{"formula": "Pd2AuIn", "sg": "Fm-3m", "xc": "DFT (r2SCAN)", "Pd 4d orbital occupancy per atom": 9.4, "EF-referenced center of mass of the occupied Pd 4d partial DOS [eV]": -2.86, "Au 5d orbital occupancy per atom": 9.7, "EF-referenced center of mass of the occupied Au 5d partial DOS [eV]": -4.45, "In 5s orbital occupancy per atom": 1.2, "EF-referenced center of mass of the occupied In 5s partial DOS [eV]": -6.32}
{"formula": "C12H12N2OS", "sg": "P21", "xc": "r2SCAN+rVV10", "C 2p orbital occupancy per atom": 2.7, "band center ε_2p − E_VBM of occupied C states [eV]": -5.24, "H 1s orbital occupancy per atom": 0.6, "band center ε_1s − E_VBM of occupied H states [eV]": -6.32, "O 2p orbital occupancy per atom": 4.2, "band center ε_2p − E_VBM of occupied O states [eV]": -5.74}
{"formula": "C14H6Cl2F4N6", "sg": "P2_1/c", "xc": "r2SCAN+rVV10", "Cl 3p orbital occupancy per atom": 5.0, "band center ε_3p − E_VBM of occupied Cl states [eV]": -3.70, "F 2p orbital occupancy per atom": 5.2, "band center ε_2p − E_VBM of occupied F states [eV]": -6.50}
{"formula": "PtCuAgIn", "sg": "F-43m", "xc": "DFT (r2SCAN)", "Pt 5d orbital occupancy per atom": 9.2, "EF-referenced center of mass of the occupied Pt 5d partial DOS [eV]": -3.20, "Cu 3d orbital occupancy per atom": 9.8, "EF-referenced center of mass of the occupied Cu 3d partial DOS [eV]": -2.53, "Ag 4d orbital occupancy per atom": 9.8, "EF-referenced center of mass of the occupied Ag 4d partial DOS [eV]": -5.42}
{"formula": "C10H15NO3", "sg": "P21", "xc": "r2SCAN+rVV10", "N 2p orbital occupancy per atom": 3.2, "band center ε_2p − E_VBM of occupied N states [eV]": -4.78}
{"formula": "MgPuF6", "sg": "C2/m", "xc": "r2SCAN+U", "Pu 6d orbital occupancy per atom": 1.1, "band center ε_6d − E_VBM of occupied Pu states [eV]": -3.59, "Pu 5f orbital occupancy per atom": 4.6, "band center ε_5f − E_VBM of occupied Pu states [eV]": -1.17, "F 2p orbital occupancy per atom": 5.6, "band center ε_2p − E_VBM of occupied F states [eV]": -2.98}
{"formula": "MgNiRh2N", "sg": "P4/mmm", "xc": "DFT (r2SCAN)", "Ni 3d orbital occupancy per atom": 8.8, "EF-referenced center of mass of the occupied Ni 3d partial DOS [eV]": -2.04, "Rh 4d orbital occupancy per atom": 8.3, "EF-referenced center of mass of the occupied Rh 4d partial DOS [eV]": -2.74, "N 2p orbital occupancy per atom": 4.1, "EF-referenced center of mass of the occupied N 2p partial DOS [eV]": -7.10}
{"formula": "In3SbS6", "sg": "P2_1/m", "xc": "r2SCAN+rVV10", "S 3p orbital occupancy per atom": 4.6, "band center ε_3p − E_VBM of occupied S states [eV]": -2.36}
{"formula": "Cu2AuGaSe4", "sg": "I-42m", "xc": "DFT (r2SCAN)", "Cu 3d orbital occupancy per atom": 9.6, "EF-referenced center of mass of the occupied Cu 3d partial DOS [eV]": -2.35, "Au 5d orbital occupancy per atom": 9.6, "EF-referenced center of mass of the occupied Au 5d partial DOS [eV]": -3.74, "Ga 4s orbital occupancy per atom": 1.1, "EF-referenced center of mass of the occupied Ga 4s partial DOS [eV]": -7.53}
{"formula": "LiUNbO6", "sg": "P2_1/c", "xc": "DFT (r2SCAN)", "U 6d orbital occupancy per atom": 1.6, "band center ε_6d − E_VBM of occupied U states [eV]": -3.27, "U 5f orbital occupancy per atom": 2.5, "band center ε_5f − E_VBM of occupied U states [eV]": -1.84, "Nb 4d orbital occupancy per atom": 2.5, "band center ε_4d − E_VBM of occupied Nb states [eV]": -3.43}
{"formula": "PbGaTeO6", "sg": "P-31c", "xc": "DFT (r2SCAN)", "Ga 4p orbital occupancy per atom": 0.7, "EF-referenced center of mass of the occupied Ga 4p partial DOS [eV]": -4.80, "Te 5s orbital occupancy per atom": 0.7, "EF-referenced center of mass of the occupied Te 5s partial DOS [eV]": -10.46, "Te 5p orbital occupancy per atom": 1.3, "EF-referenced center of mass of the occupied Te 5p partial DOS [eV]": -6.18}
{"formula": "YNi2In4", "sg": "Pnma", "xc": "DFT (r2SCAN)", "In 5p orbital occupancy per atom": 2.2, "EF-referenced center of mass of the occupied In 5p partial DOS [eV]": -3.24}